clean GaAs(110), surface As atom (bonded to 3 Ga, and to Ti of the adsorbate; 0.2 Å below the adsorbate-free surface's top heavy atom) beside the adsorbed product of the step Ti(NMe2)4 → Ti(NMe2)3* + NMe2*, adsorbed at a surface density of 0.74 × 10¹⁴ per cm² | HSE06 ΔSCF on r²SCAN+rVV10 geometries (remark: its lab check passed, but had no case like this; the product may have lower forms) | As 3d5/2 core-level shift with respect to the substrate line 0.05 eV